Calculated properties

According to r2SCAN, ZrAu2Zn6 (C2/m) has an electric field gradient Vzz at Au of 13.2 ×10²¹ V/m² and an Au quadrupolar asymmetry parameter ηQ of 0.79.

At the r2SCAN level, SrSc(BO₃)₂ (No. 148) shows a spin wave stiffness D of 421 meV Å² and an Aex of 1.4 pJ/m.

At the GW (G0W0 from r2SCAN) level, AgCuCdSiTe₄ (No. 82) shows a computed smallest direct band-gap energy Eg,dir of 1.23 eV, a computed Eg^SOC of 1.05 eV and a computed minimum direct band gap with spin-orbit coupling of 1.05 eV.

According to r2SCAN, Ca2La2N3 (C2/m) has an absolute value of eQV_zz/h at the lanthanum nucleus of 82.9 MHz and a highest La NQR frequency of 17.7 MHz.

As measured, ZnFe2O4 (Fd-3m) has a = 8.443 Å (spinel, X-ray diffraction). At the AM05 level, spinel ZnFe2O4 (Fd-3m) shows a unit cell dimension a of 8.070 Å.

According to r2SCAN, 197Au Mössbauer spectroscopy of Mn-Ag-Au compound MnAg₃Au₄ (No. 139) has a QS(Au) of 0.49 mm/s, an electric field gradient Vzz at Au of 4.15 ×10²¹ V/m² and an Au quadrupolar asymmetry parameter ηQ of 0.82.

At the r2SCAN + SOC level, CrSnF4 (C2/c) shows a m_orb(Cr) for M ∥ [1 0 −0.17] of -0.012 Bohr magnetons.

According to HSE06, an Al–Al defect pair (Al_{Si}–Al_{Si}) in alpha-quartz SiO₂ (No. 154) has a binding energy of the complex (positive means attraction) for (Al_{Si}-Al_{Si})[0] from Al_{Si}[0] + Al_{Si}[0] of 0.50 eV.

At the r2SCAN+rVV10 level, C₂₆H₂₆Cu₂N₈O₈ (No. 2) shows a net magnetisation M of the isolated layer of 2 μB per formula unit.

According to r2SCAN, SrMg₃(CO₃)₄ (No. 155) (for T = 300 K) has a κL of 4.0 W m-1 K-1, a lattice contribution to thermal conductivity in the isotopically pure limit of 4.0 W m-1 K-1, a phonon thermal conductivity for a grain size of 100 nm of 3.5 W m-1 K-1, a lattice thermal diffusivity of 1.6 mm²/s and a heat-capacity-weighted anharmonic phonon linewidth as a percentage of frequency of 1.7.

At the HSE06 level, interstitial B in Al4B6O15 (R3) (remark: further charges may be stable) shows a (2-/1-) level relative to the valence band maximum of 7.00 eV, a (2-/1-) level's depth below the conduction band minimum of 0.76 eV, a (3-/2-) level relative to the valence band maximum of 7.22 eV and a (3-/2-) level's depth below the conduction band minimum of 0.54 eV.

According to r2SCAN, amorphous Sb19S81 has a static dielectric constant ε0 of 8.024.

At the r2SCAN+rVV10 shifted to the HSE06 gap level, PaS₂Cl (No. 63) shows a direct absorption onset at α = 10 μm⁻¹ of 2.32 eV and an α at 589 nm (direct transitions only) of 9.8 per μm.

At the r2SCAN level, the Y-Ir-Pd-In compound Y₃IrPd₂In₃ (No. 189) shows an electric field gradient Vzz at Ir of 12.6 ×10²¹ V/m², an Ir quadrupolar asymmetry parameter ηQ of 0.00, an absolute value of eQV_zz/h at the iridium nucleus of 248 MHz and a highest Ir NQR frequency of 124 MHz.

At the r2SCAN with HSE06 band edges level, interstitial Ta in β-Si3N4 (P63/m) (in the growth that favours it most) shows a defect formation energy of the +5 charge state for EF at the valence band edge of 1.04 eV, a defect formation energy of the +4 charge state for EF at the valence band edge of 0.18 eV, a defect formation energy of the +3 charge state for EF at the valence band edge of 0.22 eV and a defect formation energy of the +2 charge state for EF at the valence band edge of 0.95 eV.

According to r2SCAN+rVV10, AgHgTeI (No. 160) has an electric field gradient Vzz at Hg of 25.9 ×10²¹ V/m², a Hg quadrupolar asymmetry parameter ηQ of 0.00, an absolute value of eQV_zz/h at the mercury nucleus of 243 MHz and a highest Hg NQR frequency of 121 MHz.

According to r2SCAN+rVV10, CsHgBr₂F (No. 11) has an absolute value of eQV_zz/h at the mercury nucleus of 317 MHz and a highest Hg NQR frequency of 171 MHz.

At the r2SCAN+rVV10 with HSE06 band edges level, a S-on-F substitution (S_{F}) in L-SbOF (growth conditions most conducive to defect formation) (remark: further charges may be stable) shows a formation energy with the Fermi level at midgap of 0.62 eV.

According to r2SCAN, CoSi2 (Cmce) has a lowest volume plasmon energy Ep of 21.20 eV and a hyperbolic bandwidth of 0.13 eV.

At the HSE06 + SOC level, n-type carriers in CaF₂ (calcium fluoride) (No. 62) shows a Seebeck coefficient at 300 K and a carrier concentration of 1e+18 cm⁻³ of -414 μV K⁻¹, a Seebeck coefficient at 300 K and a carrier concentration of 1e+19 cm⁻³ of -222 μV K⁻¹ and a Seebeck coefficient at 300 K and a carrier concentration of 1e+20 cm⁻³ of -73 μV K⁻¹.

According to r2SCAN+rVV10, Fe(110) (Im3̄m) grown on Si₂N₂O(100) (Cmc2₁) has an interfacial dipole energy of -0.21 eV.

According to r2SCAN, a-Cu₆₆Ir₂₀Al₈Zr₆ (remark: a learned potential made the glass; the density missed its lab check) has a mean coordination by solid-angle shells of 12.107 and a mean bond length by solid-angle shells of 2.63 Å.

At the r2SCAN level, the Ta-Nb-Sn compound TaNb₂Sn (No. 131) shows a lowest volume plasmon energy Ep of 18.80 eV and a hyperbolic bandwidth of 0.00 eV.

At the r2SCAN with HSE06 band edges level, a Fe-on-Te substitution (Fe_{Te}) in γ-TeO₂ (growth conditions most conducive to defect formation) shows a defect formation energy of the +2 charge state for EF at the valence band edge of 0.85 eV, a defect formation energy of the +1 charge state for EF at the valence band edge of 1.09 eV and a defect formation energy of the 0 charge state for EF at the valence band edge of 2.10 eV.

At the r2SCAN + SOC level, Zr₃MnN (zirconium manganese nitride) (No. 63) shows a Mn orbital magnetic moment (spin quantization axis along b) of -0.003 Bohr magnetons and a Mn orbital moment for magnetization along the c axis of 0.000 Bohr magnetons.

At the r2SCAN level, Ca₃IrSi₃ (calcium iridium silicide) (No. 63) shows an electric field gradient Vzz at Ir of 25.7 ×10²¹ V/m², an Ir quadrupolar asymmetry parameter ηQ of 0.54, an absolute value of eQV_zz/h at the iridium nucleus of 508 MHz and a highest Ir NQR frequency of 266 MHz.

At the r2SCAN level, CuAuSb₄ (copper gold antimonide) (No. 14) shows an absolute value of eQV_zz/h at the gold nucleus of 21.5 MHz and a highest Au NQR frequency of 11.6 MHz.

At the r2SCAN level, 197Au Mössbauer spectroscopy of Ti-Co-Au compound Ti₂Co₂Au (No. 127) shows a QS(Au) of 3.08 mm/s, an electric field gradient Vzz at Au of 29.0 ×10²¹ V/m² and an Au quadrupolar asymmetry parameter ηQ of 0.00.

According to r2SCAN, V₄AuSiC₂ (No. 187) has an electric field gradient Vzz at Au of -20.3 ×10²¹ V/m², an Au quadrupolar asymmetry parameter ηQ of 0.00, an absolute value of eQV_zz/h at the gold nucleus of 269 MHz and a highest Au NQR frequency of 134 MHz.

According to r2SCAN, 193Ir Mössbauer spectroscopy of Ca-La-Ir compound Ca₂LaIr (No. 62) has a QS(Ir) of -3.78 mm/s, an electric field gradient Vzz at Ir of -22.6 ×10²¹ V/m² and an Ir quadrupolar asymmetry parameter ηQ of 0.73.

According to r2SCAN, Sc6IrAs2 (P-62m) has a Curie point of 258 K, a spin wave stiffness D of 352 meV Å² and an Aex of 2.8 pJ/m.

At the r2SCAN level, the Ba-Cu compound Ba₅Cu₂ (No. 15) shows an electric field gradient Vzz at Cu of 3.42 ×10²¹ V/m², a Cu quadrupolar asymmetry parameter ηQ of 0.69, an absolute value of eQV_zz/h at the copper nucleus of 18.2 MHz and a highest Cu NQR frequency of 9.78 MHz.